Computed values

amorphous InGaZnO4 of low density (5.24 g/cm³), Zn atom (neighbours O at 1.93, 1.96, 2.05 and 2.18 Å; nearest metal Ga at 2.78 Å; 3.12 Å from the defect) at interstitial H (charge +1; as a hydroxyl; nearest metals In at 2.6 Å, In at 2.7 Å, Ga at 3.0 Å, Ga at 3.1 Å and Zn at 3.1 Å) / r2SCAN (remark: not checked against measurements; a learned potential made the glass; without the cell's charged background, about 0.2 eV higher per unit of positive charge; with the core hole its sign may differ) / Zn 1s BE shift (initial state only) vs. mean Zn BE of the defect-free film 0.48 eV / initial-state Zn 1s core-level binding energy shift relative to the same atom in the defect-free structure 0.51 eV
non-crystalline In-Zn oxide of metal composition In:Zn = 1:5, O atom (bonded to 4 Zn; 3.29 Å from the defect) at interstitial H (charge -1; as a hydroxyl; nearest metals In at 2.3 Å, Zn at 2.4 Å, Zn at 2.5 Å, Zn at 2.5 Å and Zn at 2.6 Å) / LAK on r2SCAN geometries (remark: such values missed their lab check; a learned potential made the glass; metals trap two of the electrons, and in HSE06 such forms are almost never as stable as charge +1; the sign means little, as η is near 1) / ¹⁷O C_Q 1.10 MHz
gas-phase reaction ZrCl3(NHiPr) → ZrCl3 + NHiPr / a collision-limit estimate on r2SCAN-D4//PBE0-D3(BJ) (remark: not checked against measurements) / maximum possible log10 k∞ at 200 °C, k∞ in s⁻¹ -23.0 / maximum possible log10 k∞ at 300 °C, k∞ in s⁻¹ -15.6 / maximum possible log10 k∞ at 400 °C, k∞ in s⁻¹ -10.3
*CH₃C(N)CHO → *CH₃C(N)CO + *H over Cu(111) / harmonic transition-state theory on r2SCAN+rVV10//rev-vdW-DF2 (remark: the same calculation in rev-vdW-DF2 missed its lab check on barriers) / log10 of the forward rate constant in s⁻¹ at 200 °C 4.6 / log10 of the forward rate constant in s⁻¹ at 300 °C 6.2 / log10 of the forward rate constant in s⁻¹ at 400 °C 7.3 / lg(k_rev/s⁻¹) at 300 °C, site-normalised, unit coverages 9.5
methylated a-SiO₂ (SiOCH model) with 2.8 Si-CH₃ and 1.4 OH per nm², trimethylaluminium adsorbed, 1.45 nm² of surface per supercell / transition-state theory on optB88-vdW//r2SCAN+rVV10 (remark: not checked against measurements; one patch of a glass that a learned potential made; the slab may have a lower form) / activation energy of non-dissociative desorption at 250 °C (Arrhenius) 0.91 eV / log10(k_des/s⁻¹) for molecular desorption at 150 °C 7.0 / log10(k_des/s⁻¹) for molecular desorption at 250 °C 9.1 / log10(k_des/s⁻¹) for molecular desorption at 350 °C 10.5 / log10(k_des/s⁻¹) for molecular desorption at 450 °C 11.5
YCoAl2 in Cmcm, r2SCAN structure, axes a < c < b / r2SCAN + Boltzmann transport with a constant mean free path (remark: not checked against measurements) / transverse orbital magnetoresistance ratio averaged over three axes for field times mean free path of 100 T nm 1.6 % / transverse orbital magnetoresistance ratio averaged over three axes for field times mean free path of 1000 T nm 35 % / longitudinal orbital MR (three-axis average, field × mean free path = 100 T nm) 0.51 % / longitudinal orbital MR (three-axis average, field × mean free path = 1000 T nm) 13 %
interstitial C atom at the (211) twin interface of WSi₂ (C11b), one segregated atom for every 0.85 nm² of boundary / r2SCAN (remark: not checked against measurements) / ΔE_seg for the preferred segregation site, vs an interstitial site in bulk WSi₂ (<0 = bound) -2.89 eV
Ti_Zr in free-standing monolayer 1T-ZrS₂ / r2SCAN+rVV10 with spin–orbit coupling (remark: such values missed their lab check) / (0/+2) defect level above the top of the valence band -0.33 eV / (0/+2) defect level below the bottom of the conduction band 1.82 eV / Fermi-level position of the +2/0 charge-state transition, with the vacuum level as zero -7.09 eV / (-1/0) defect level above the top of the valence band 1.50 eV / (-1/0) defect level below the bottom of the conduction band -0.01 eV / Fermi-level position of the 0/-1 charge-state transition, with the vacuum level as zero -5.25 eV
the gas-phase protolysis SiH2Cl2 + CH3CH(CH3)OH → SiHCl2OCH(CH3)2 + H2 / ωB97X-D3(BJ) / ΔSr(T = 298 K, P = 1 bar) -52.1 J/(mol K) / ZPE correction to ΔH_rxn -17.7 kJ/mol
gas-phase ion-pair formation e⁻ + SiH2(NHMe2) → SiH(NHMe2)⁺ + H⁻ + e⁻ / B2GP-PLYP-D3(BJ)//ωB97X-D3(BJ) (remark: not checked against measurements) / thermodynamic threshold (T = 0 K) 8.72 eV
surface reaction Al(CH₃)₂I* → Al(CH₃)₂* + I* on the Al-terminated γ-TiAl(110) surface / harmonic transition-state theory on rev-vdW-DF2 (remark: this method missed its lab check on barriers; no saddle, as the path falls straight to the products; a reactant or product has no intact minimum; further bonds break past the saddle) / lg(k_rev/s⁻¹) at 300 °C, site-normalised, unit coverages 12.3
H-terminated Si(100)-(2×1), one H per dimer atom, etch step (*Si)2(*SiH)SiH + HF(g) → (*Si)2SiHF + *SiH2 (HF breaking the Si-Si dimer bond), periodic surface cell, 1.18 nm² in area / transition-state theory on ωB97M-V//r2SCAN+rVV10 (remark: r2SCAN+rVV10 missed its lab check on barriers) / log10 r (r in s⁻¹ per free site) from the gas phase at 1 Torr, 25 °C -21.3 / log10 r (r in s⁻¹ per free site) from the gas phase at 1 Torr, 250 °C -10.7 / log10 r (r in s⁻¹ per free site) from the gas phase at 1 Torr, 600 °C -4.9 / log10 of the rate constant (s⁻¹) from the adsorbed state at 25 °C -15.3 / log10 of the rate constant (s⁻¹) from the adsorbed state at 250 °C -3.5
fragmentation of adsorbed CHCC into CH and C2 adspecies on Si-terminated CoSi₂(111) / optB88-vdW//rev-vdW-DF2 (remark: not checked against measurements) / energy of reaction with all species adsorbed separately 0.83 eV
cyclo[CH(SiH₃)CHCHCHCH] adsorbate on the Si-terminated (101̄2) surface of TaSi₂ / rev-vdW-DF2 (remark: an adsorbed state has a lower form, perhaps behind a barrier; some starts fell apart, so it may be short-lived) / ΔZPE of adsorption 0.02 eV / Bader net charge Q_ads -1.28 e / adsorption-induced work function shift Δφ for a surface area of 1.53 nm² per adsorbate -0.40 eV / highest harmonic vibrational frequency of the adsorbate 3113 cm-1
InAs, N substituting for As / DD-RSH-CAM (remark: this method missed its lab check) / only thermodynamically stable charge state 0.00 e
a-Al₂O₃ (7.2 OH/nm²), reaction [C5H7O2]* + Ru(tmm)(CO)3 → [C5H7O2]Ru(tmm)(CO)2* + CO (Ru(tmm)(CO)3 = tricarbonyl(trimethylenemethane)ruthenium) at a full inhibitor layer of acetylacetone (enol) (bound by Hacac + OH* → C5H7O2* + H2O; 3.6 per nm²), 1.11 nm² of surface per supercell / r2SCAN+rVV10 (remark: an unconfirmed saddle; one patch of a glass that a learned potential made; the slab has a lower form) / d(Ru–O) of the reacting pair at the TS 2.80 Å / d(Ru–C) of the reacting pair at the TS 2.78 Å
silicon-rich hydrogenated amorphous silicon nitride (SiN:H) with 13% H (modelled as Si52N56H16), reaction Si-H + H2O → Si-OH + H2 of one molecule with one Si-H bond, mean over 3 typical bonds / r2SCAN+rVV10 (remark: this method missed its lab check on reaction energies; the glass is a bond-switching model) / ΔEr (free gas + empty glass → reacted glass + free gaseous byproduct, < 0 if favorable) -1.09 eV
wurtzite-type Ga₀.₇₅Sc₀.₂₅N with yttrium substituted on 4.17% of the cation sites, zero stress, one Ga₃₄Sc₁₂Y₂N₄₈ special quasirandom structure (SQS) / r2SCAN+rVV10 / (Z*11 + Z*22)/2 of N, mean, with axis 3 along c -2.81 e / mean Z*zz of N (z ∥ c) -2.94 e
gas-phase ion-pair dissociation e⁻ + MoClI → MoI⁺ + Cl⁻ + e⁻ / PBE0-D3(BJ)//ωB97X-D3(BJ) (remark: not checked against measurements) / thermodynamic threshold (T = 0 K) 8.12 eV
antipolar Pbca ZrO₂ with a cation-site Sc fraction of 6.25% and O-site vacancy fractions of 1.56% compensating plus 1.56% uncompensated, zero stress, one Zr₃₀Sc₂O₆₂ special quasirandom structure (SQS) / PBEsol (remark: not checked against measurements) / shortest pseudocubic lattice parameter 5.020 Å / median of the three pseudocubic lattice parameters 5.073 Å / maximum pseudocubic lattice parameter 5.234 Å
amorphous In-Ga-Zn-O (In:Ga:Zn = 3:1:2), O atom (bonded to 2 In and 1 Ga; 2.91 Å from the defect) at interstitial H (charge -1; as H on metal; nearest metals Zn at 1.8 Å, In at 1.9 Å, In at 2.8 Å, Zn at 3.1 Å and Ga at 3.3 Å) / HSE06 on r2SCAN geometries (remark: such values missed their lab check; a learned potential made the glass; usually not the lowest form at this charge) / ¹⁷O C_Q 5.63 MHz
amorphous Si3N4 with 4.3 NH2 and 4.3 NH per nm², surface Si atom (bonded to 3 N, and to O of the adsorbate; 1.4 Å below the adsorbate-free surface's top heavy atom) beside reacted MeSO3H (split into CH3O3S (on Si) and H (on N)), coverage 0.86 per nm² / r2SCAN+rVV10 (remark: one small patch, and a learned potential made the glass; the surface is metastable, as it has a lower form; other products may be lower) / Si-N bond length (min) 1.70 Å / largest bonded Si–N distance 1.71 Å / surface–adsorbate Si–O bond length 1.72 Å
the reaction CH3CH2OH* → CH3CHOH* + H* on Mo(110) precovered with 10.7 F per nm², 1.12 nm² cell / harmonic transition-state theory on optB88-vdW//rev-vdW-DF2 (remark: the same calculation in rev-vdW-DF2 missed its lab check on clean surfaces' barriers; the layer has a lower arrangement that the search missed; the barrier may be too high, as the path starts above the reactants' lowest state; the layer rearranges into a higher form than its reference, and a lower one may exist) / log10 of the forward rate constant in s⁻¹ at 200 °C -0.1 / log10 of the forward rate constant in s⁻¹ at 300 °C 2.2 / log10 of the forward rate constant in s⁻¹ at 400 °C 3.8
lone H₂O molecule on substrate-free graphene with a C6 ring vacancy whose 6 perimeter carbon sites are occupied by nitrogen / rev-vdW-DF2 on r2SCAN+rVV10 geometries (remark: r2SCAN+rVV10 missed its lab check on the few such cases measured; partly strain, at r2SCAN+rVV10's lattice constant) / ΔE‡ for passage through the sheet from the physisorption well 0.48 eV
surface decomposition of CH₃CH(CH₃)CH₃* to CH₃CH(CH₂)CH₃* + H* on the Al termination of Al₃Ta(110) / rev-vdW-DF2 / d(C–H) at the transition state for the bond being cleaved 1.67 Å / ν_imag of the transition state (magnitude, slab frozen) 1195 cm-1 / transition-state net Bader charge of the adsorbate -0.98 e / change in forward activation energy on including zero-point energy -0.18 eV
surface decomposition of CHOH* to HCO* + H* on the Si termination of tetragonal-phase MoSi₂(112) / r2SCAN+rVV10//rev-vdW-DF2 (remark: the same calculation in rev-vdW-DF2 missed its lab check; the surface itself rearranges) / Ea from the adsorbed reactant 0.93 eV
gas-phase reaction Sc(dmae)3 → Sc(dmae)2 + dmae, dmae: 2-dimethylaminoethoxo / PBE0-D3(BJ) (remark: not checked against measurements; the functionals disagree widely) / bond dissociation enthalpy, ΔH_298 493.7 kJ/mol / reaction entropy change at 298 K, 1 bar 232 J/(mol K)
Ga dangling bond (backed by three N) with added F near the interface of SiO2 on the polar faces of Al0.25Ga0.75N, within Al₀.₂₅Ga₀.₇₅N at 0.5 Å from interface 1, formed by SiO₂ and the metal-polar (0001) surface of Al₀.₂₅Ga₀.₇₅N / HSE06 (remark: one site in one model; the passivant doesn't stay bonded at the defect; the defect moves or rebonds away from this site; this method missed its lab check) / isotropic hyperfine coupling constant A_iso of the 69Ga nucleus with the most spin density, charge state -1 4000.4 MHz
ZrO₂ in the polar orthorhombic Pca2_1 structure doped with Ge at 3.12% of cation sites and containing uncompensated O vacancies at 3.12% of O sites, zero pressure, single Zr₃₁GeO₆₂ SQS realization, uniform (no nucleation or domain walls) switching through the tetragonal phase / PBEsol (remark: the same calculation in r2SCAN+rVV10 missed its lab check; real films switch at far lower fields) / ideal coercive field from the steepest point of the switching energy profile, forward 8.7 MV/cm / ideal coercive field from the steepest point of the switching energy profile, backward 6.6 MV/cm
wurtzite-type AlN with scandium substituted on 33.3% of the cation sites, (0001) film, εxx = εyy = +1%, single SQS cell (Al₃₂Sc₁₆N₄₈) / r2SCAN+rVV10 (remark: this method missed its lab check) / kt^2 27.1 %
CH2NC adsorbed on Al/Co-terminated CoAl(110) / optB88-vdW//rev-vdW-DF2 (remark: the same calculation in rev-vdW-DF2 missed its lab check) / reaction energy to form it from the gases CH₄, NH₃ and H₂ 2.81 eV
aqueous conversion of [Fe(CN)(H2O)5]²⁺ (octahedral, sextet, ligand bound by 1 C) to [Fe(HCN)(OH)(H2O)4]²⁺ (octahedral, sextet, ligand bound by 1 N, protonated at C), balanced by liquid water; ligand, in any protonation state: cyanide / ωB97M-V/SMD//B3LYP-D4 with no outer waters (remark: not checked against measurements) / standard Gibbs energy change at 25 °C -12.8 kJ/mol